{"formula": "amorphous InGaZnO4 of low density (4.75 g/cm³)", "case": "Zn atom (bonded to 4 O; 3.11 Å from the defect) at an O vacancy holding one H (charge -1; as H on metal; the missing O was bonded to 2 In and 1 Ga; nearest metals Ga at 1.9 Å, In at 2.0 Å, In at 3.1 Å, Zn at 3.1 Å and In at 3.8 Å)", "xc": "DFT-r2SCAN", "remark": "such values missed their lab check; a learned potential made the glass; it may ionize in a larger cell; metals trap two of the electrons, and in HSE06 such forms are almost never as stable as charge +1; the sign means little, as η is near 1", "electric quadrupole interaction constant C_Q(⁶⁷Zn) [MHz]": 22.1, "EFG tensor asymmetry": 0.92}